According to r2SCAN+rVV10, SrInBi in Pnma, orthorhombic has a formation energy of -0.72 eV/atom.
At the DFT-r2SCAN level, Pd5Au2Sn in I4/mmm, tetragonal shows a formation energy of -0.32 eV/atom.
According to DFT-r2SCAN, Mn3Sb2 in R-3m, rhombohedral has a formation energy of -0.11 eV/atom.
According to r2SCAN+U, Co2CrTi3(PO4)6 in R3, rhombohedral has a formation energy of -2.59 eV/atom.
At the r2SCAN+rVV10 level, CdH2SCl2 in Cmc21, orthorhombic shows a formation energy of -0.76 eV/atom.
At the DFT-r2SCAN level, AgCuO2 in P63/mmc, hexagonal shows a formation energy of -0.51 eV/atom.
At the r2SCAN+rVV10 level, Rb6AlP3 in P21/m, monoclinic shows a formation energy of -0.52 eV/atom.
According to DFT-r2SCAN, NbVGaC in P-6m2, hexagonal has a formation energy of -0.56 eV/atom.
According to r2SCAN+rVV10, AgMnTe2 in Ibam, orthorhombic has a formation energy of -0.25 eV/atom.
According to r2SCAN+rVV10, Pb(O2)Br2 in C2/m has a formation energy of -0.62 eV/atom.
According to DFT-r2SCAN, MgPd6Bi in P4/mmm has a formation energy of -0.38 eV/atom.
According to DFT-r2SCAN, La2IrAgZn4 in Amm2 has a formation energy of -0.42 eV/atom.